DFT results

At the GGA-PBEsol level, Rh3Al5 (P-6m2) shows an intrinsic resistivity at 300 K of 12.2 μΩ·cm. According to r²SCAN, titanium arsenide (TiAs) (P6₃/mmc) has an intrinsic resistivity at 300 K of 36.9 μΩ·cm. At the r²SCAN level, NbZn2Al (P4/mmm) shows an intrinsic resistivity at 300 K of 7.4 μΩ·cm. At the GGA-PBEsol level, TiHfCAs (P63mc) (on the lattice of TiNbCAs) shows an intrinsic resistivity at 300 K of 38.7 μΩ·cm. At the GGA-PBEsol level, LaYS₂ (R3̄m) shows an intrinsic resistivity at 300 K of 15.6 μΩ·cm. According to GGA-PBEsol, Mo2BGe (P63/mmc) has an intrinsic resistivity at 300 K of 30.2 μΩ·cm. At the GGA-PBEsol level, SrPdGe3 (I4mm) shows an intrinsic resistivity at 300 K of 18.8 μΩ·cm. According to r²SCAN, Zr₃C₂ (C2/m) has an intrinsic resistivity at 300 K of 22.8 μΩ·cm. According to r²SCAN, TiNiC (P-62m) (remark: doubtful) has an intrinsic resistivity at 300 K of 78.9 μΩ·cm. According to GGA-PBEsol, HfZrMoGa (P4mm) has an intrinsic resistivity at 300 K of 25.8 μΩ·cm. At the r²SCAN level, BaRuCoAs₂ (I4̄m2) shows an intrinsic resistivity at 300 K of 37.6 μΩ·cm. According to r²SCAN, Ta₃VN₂ (P3m1) has an intrinsic resistivity at 300 K of 25.1 μΩ·cm. At the GGA-PBEsol level, TiV₂C₂ (R3̄m) shows an intrinsic resistivity at 300 K of 23.5 μΩ·cm. At the GGA-PBEsol level, LiPdAl₂ (Fm3̄m) shows an intrinsic resistivity at 300 K of 5.8 μΩ·cm. At the r²SCAN level, Mg₄Pt₂GaSi (P6̄m2) shows an intrinsic resistivity at 300 K of 7.5 μΩ·cm. According to r²SCAN, TaVMoP₃ (Cm) has an intrinsic resistivity at 300 K of 25.7 μΩ·cm. According to GGA-PBEsol, ScHfN2 (R-3m) has an intrinsic resistivity at 300 K of 9.8 μΩ·cm. At the r²SCAN level, Mg₃Ir₂ZnSi₂ (P3m1) shows an intrinsic resistivity at 300 K of 9.6 μΩ·cm. At the r²SCAN level, V₂InN (P6₃/mmc) shows an intrinsic resistivity at 300 K of 50.7 μΩ·cm. According to GGA-PBEsol, ScRh₂Cu (P4/mmm) has an intrinsic resistivity at 300 K of 24.1 μΩ·cm. At the GGA-PBEsol level, YLaRu2Sn2 (P4mm) shows an intrinsic resistivity at 300 K of 64.5 μΩ·cm. At the GGA-PBEsol level, SrMg2Y (P4/mmm) shows an intrinsic resistivity at 300 K of 66.1 μΩ·cm. At the r²SCAN level, TiNbCN (Pmma) shows an intrinsic resistivity at 300 K of 33.4 μΩ·cm. According to GGA-PBEsol, Ta2RhNiCu2Al2 (P-4m2) has an intrinsic resistivity at 300 K of 54.1 μΩ·cm.